First-principles data

In4BP2Sb3 [R3m] was studied in HSE06, where its average volume per atom equals 27.7 Å³ per atom.